Computed values

Within RPBE//r²SCAN+rVV10, the etch step (*Si)SiF3 + F(g) → *Si• + SiF4(g) (F• breaking the last Si-Si back bond; once the site has reacted with 2 F2; Ge in place of one of the site's Si neighbours) on F-terminated Si(100)-(2×1), one F per dimer atom (1.18 nm² cell) (remark: r2SCAN+rVV10 missed its lab check on barriers; its electronic state is in doubt; no saddle was found; semilocal DFT tends to lower or remove radicals' barriers) is found to have an overall barrier (largest rise from any state to a later one, desorption included) of 0.00 eV.